DFT results

compound, space group, system, functional, remark, result
TaPt2Se3Te3, P3m1, -, r2SCAN+D3(BJ), -, density of states within about 0.2 eV of the Fermi level 0.421 states/eV per atom
Cr5Au3, P4/mmm, -, DFT (PBEsol), doubtful, elastic constant C13 128.4 GPa; elastic constant C33 185.2 GPa; elastic constant C44 78.29 GPa; largest spin moment on one atom 3.332 μB; Poisson's ratio (Hill average) 0.330; longitudinal speed of sound in a polycrystal 4.253 km/s
Cu2Al5, "I4/mmm, no. 139", under biaxial strain of -2.25% in the (100) plane, r2SCAN meta-GGA, -, lattice constant c 25.44 Å; density 4.369 g/cm³; mean distance to the nearest neighbour 2.610 Å; shortest distance from Cu to its first shell of neighbours 2.519 Å; longest distance from Cu to its first shell of neighbours 2.874 Å; strain normal to the (100) plane 3.141 %
FeSi, P6/mmm, -, PBEsol+DMFT, -, largest lasting moment of a d shell in the paramagnet 0.792 μB; largest instantaneous moment of a d shell 1.796 μB; mass enhancement of the quasiparticles 2.137
BaPtSi3, I4mm, -, HSE06 hybrid DFT, "doubtful: differences from other cells or methods may come from unequal k-meshes, smearings or other settings; without LO-TO splitting", highest zone-center phonon 350 cm-1
ordered MoSSe0.5Te0.5, -, "2D slab, biaxial in-plane strain ε = +2.4%", r2SCAN+rVV10, -, electron effective mass 0.45 m_e
CsPdO6Cl, "P312, no. 149", -, SevenNet-l3i5 (machine-learned potential), -, formation energy -0.1 eV/atom
Sr3Ga2S6, "I4/mmm, no. 139", -, HSE06 hybrid DFT, -, density of states within about 0.4 eV of the Fermi level 0.080 states/eV per atom
ordered GeS0.5Te0.5, "R3m, no. 160", -, DFT (PBEsol), -, volume 22 Å³/atom
V5Se4, I4/m, -, r2SCAN meta-GGA, -, volume 16 Å³/atom
CaCuAs, P-62m, -, PET-MAD-S 1.6 (machine-learned potential), -, lowest optical phonon at the zone centre (negative if imaginary) 82.98 cm⁻¹
RhCu5, "R32, no. 155", -, DFT (PBEsol), -, formation energy 0.0 eV/atom
ordered In0.6Al0.4Sb0.4As0.6, "Imm2, no. 44", under biaxial strain of +2% in the (010) plane, r2SCAN meta-GGA, -, calculated band gap 0.2 eV
MgIn2S4, "R-3m, no. 166", -, vdW-DF3-opt2, doubtful, hole mass (harmonic mean over directions) 0.809 m_e
NiGe, I4/mmm, -, MACE-MPA-0 (machine-learned potential), -, formation energy -0.2 eV/atom
ordered Cd0.8Zn0.2Se0.2Te0.8, "R3m, no. 160", -, AM05, doubtful: it includes the strain energy of another functional's geometry, formation energy -0.4 eV/atom